Crystal; System; Theory; Remark; Initial-state Zn 1s core-level shift (CLS) from the mean Zn binding energy in the defect-free film [eV]; Initial-state Zn 1s core-level binding energy shift relative to the same atom in the defect-free structure [eV]
amorphous In-Zn-O with In:Zn = 1:1; "Zn atom (bonded to 4 O; 2.67 Å from the defect) at interstitial H (charge -1; as a hydroxyl; nearest metals In at 2.6 Å, In at 2.6 Å, Zn at 2.7 Å, In at 2.7 Å and In at 2.9 Å)"; DFT (r2SCAN); "not checked against measurements; a learned potential made the glass; it may ionize in a larger cell; metals trap two of the electrons, and in HSE06 such forms are almost never as stable as charge +1; without the cell's charged background, about 0.2 eV higher per unit of positive charge; with the core hole its sign may differ"; 0.15; 0.06
amorphous In-Ga-Zn-O (In:Ga:Zn = 1:3:6); "Zn atom (bonded to 4 O; 3.11 Å from the defect) at an O vacancy holding one H (charge +1; as H on metal; the missing O was bonded to 2 Ga and 1 Zn; nearest metals Ga at 1.8 Å, Zn at 2.3 Å, Ga at 2.3 Å, Zn at 3.1 Å and Ga at 3.1 Å)"; DFT (r2SCAN); "not checked against measurements; a learned potential made the glass; without the cell's charged background, about 0.2 eV higher per unit of positive charge; with the core hole its sign may differ"; 0.05; 0.01
amorphous In-Ga-Zn-O (In:Ga:Zn = 1:1:2); "Zn atom (neighbours O at 1.88, 1.91 and 2.00 Å; H at 1.80 Å; nearest metal In at 3.05 Å; 1.8 Å from the defect) at an O vacancy holding two H (charge +2; as one H on metal and a hydroxyl; the missing O was bonded to 1 In, 1 Ga and 2 Zn; nearest metals In at 2.0 Å, Zn at 2.2 Å, Zn at 2.4 Å, Ga at 2.6 Å and Zn at 3.5 Å)"; DFT (r2SCAN); "not checked against measurements; a learned potential made the glass; includes a lasting rearrangement of the glass; without the cell's charged background, about 0.2 eV higher per unit of positive charge; with the core hole its sign may differ"; 0.86; 0.69
InGaZnO4 in the amorphous state; "Zn atom (bonded to 4 O; to 5 O without the defect; 2.45 Å from the defect) at an O vacancy (charge +2; the missing O was bonded to 3 In and 1 Zn; nearest metals In at 2.2 Å, In at 2.4 Å, Zn at 2.5 Å, In at 2.5 Å and Zn at 3.1 Å)"; DFT (r2SCAN); "not checked against measurements; a learned potential made the glass; without the cell's charged background, about 0.2 eV higher per unit of positive charge; with the core hole its sign may differ"; 0.70; 0.68
amorphous In-Ga-Zn-O (In:Ga:Zn = 2:2:1); "Zn atom (bonded to 5 O; 3.33 Å from the defect) at interstitial H (charge +1; as a hydroxyl; nearest metals Zn at 2.5 Å, Zn at 2.7 Å, Ga at 2.8 Å, In at 2.8 Å and In at 2.9 Å)"; DFT (r2SCAN); "not checked against measurements; a learned potential made the glass; without the cell's charged background, about 0.2 eV higher per unit of positive charge; with the core hole its sign may differ"; 0.29; 0.14
amorphous In-Zn oxide (In:Zn = 1:5); "Zn atom (bonded to 4 O; 3.25 Å from the defect) at interstitial H (charge -1; as H on metal; nearest metals Zn at 1.6 Å, Zn at 1.7 Å, Zn at 2.4 Å, Zn at 2.6 Å and Zn at 3.1 Å)"; DFT (r2SCAN); "not checked against measurements; a learned potential made the glass; usually not the lowest form at this charge; without the cell's charged background, about 0.2 eV higher per unit of positive charge; with the core hole its sign may differ"; 0.22; 0.05
amorphous In-Ga-Zn-O (In:Ga:Zn = 1:1:4); "Zn atom (bonded to 4 O; 3.50 Å from the defect) at interstitial H (charge -1; as H on metal; nearest metals Zn at 1.7 Å, Zn at 1.7 Å, In at 2.8 Å, Ga at 3.0 Å and Zn at 3.4 Å)"; DFT (r2SCAN); "not checked against measurements; a learned potential made the glass; usually not the lowest form at this charge; without the cell's charged background, about 0.2 eV higher per unit of positive charge; with the core hole its sign may differ"; -0.43; -0.01
amorphous Ga-Zn oxide (Ga:Zn = 1:2); "Zn atom (bonded to 5 O; 2.64 Å from the defect) at interstitial H (charge +1; as a hydroxyl; nearest metals Ga at 2.4 Å, Zn at 2.5 Å, Zn at 2.6 Å, Ga at 2.8 Å and Zn at 3.1 Å)"; DFT (r2SCAN); "not checked against measurements; a learned potential made the glass; without the cell's charged background, about 0.2 eV higher per unit of positive charge; with the core hole its sign may differ"; 0.32; 0.52